r²SCAN+rVV10 shifted to the HSE06 gap run on RbSb in P2₁/c, #14 finished: calculated absorption onset energy minus bandgap = 0.08 eV, energy at which direct absorption first reaches 10 per micrometre = 2.08 eV, absorption coefficient at 589 nm from direct transitions = 11 per μm, ideal solar cell efficiency for a 0.5 μm thick absorber with direct absorption only = 30.7 %
r²SCAN+U run on cubic perovskite barium plutonate finished: size of the O NMR quadrupolar coupling C_Q = 0.686 MHz, highest nuclear quadrupole resonance frequency of oxygen = 0.185 MHz
r2SCAN run on Mg₂ScNbN₄ in P2/m, #10 finished: valence-band separation E_v1 − E_v2 = 0.00 eV
r2SCAN run on LaCuGa₃ in I4mm, #107 finished: ω_p = 4.72 eV, r.m.s. Fermi speed = 7.24 ×10⁵ m/s, ρ_0λ product = 17.4 ×10⁻¹⁶ Ω m², minimum plasma frequency = 3.97 eV, maximum Drude plasma frequency = 5.06 eV, ρ_0λ along the best axis = 15.9 ×10⁻¹⁶ Ω m²
r2SCAN run on Mg12InGa6 in R-3 finished: unscreened free-electron (Drude) plasma energy = 5.26 eV, minimum Drude plasma frequency over polarization directions = 5.20 eV, first (lowest) plasmon energy = 12.42 eV, Q_LSP (−ε′/ε″) at 633 nm = 1.5, absorptance averaged over the solar spectrum in the opaque limit = 16 %, light transmittance τ_v of a 10 nm layer = 14 %
r²SCAN+rVV10 run on Na₂SbAsTe₄ in P2/m, #10 finished: size of the As NMR quadrupolar coupling C_Q = 8.68 MHz, highest nuclear quadrupole resonance frequency of arsenic = 4.40 MHz
r2SCAN run on LiLuCu₂As₂ in P-3m1, #164 finished: unscreened free-electron (Drude) plasma energy = 1.51 eV, first (lowest) plasmon energy = 16.89 eV, absorptance averaged over the solar spectrum in the opaque limit = 54 %, light transmittance τ_v of a 10 nm layer = 27 %, spectral width of the hyperbolic regime = 0.00 eV, mean imaginary dielectric constant ε₂ due to interband transitions at wavelengths of 800 to 2500 nm = 10
r2SCAN run on BaFe₂As₂ (barium iron arsenide) in I4/mmm, #139 finished: ρλ along the worst axis = 260 ×10⁻¹⁶ Ω m²